{"compound": "LaVS4", "space_group": "I4_1/a, tetragonal", "method": "AM05", "hole effective mass (harmonic mean over directions) [m_e]": 1.262}